Computed values

[rev-vdW-DF2//r2SCAN+rVV10] SiHMe3 adsorbed on bare Si(100), with buckled dimers (p(2×2)), coverage 0.85 per nm², intact (remark: the same calculation in r2SCAN+rVV10 missed its lab check): adsorption energy (negative if bound) = -0.84 eV
[r2SCAN+rVV10//rev-vdW-DF2] Al(CH3)2Br on Al-terminated Al3Ta(110) (remark: the same calculation in rev-vdW-DF2 missed its lab check): adsorption energy (negative if bound) = -1.73 eV, formation energy (against Al(s), HBr(g), CH4(g) and H2(g)) = -1.51 eV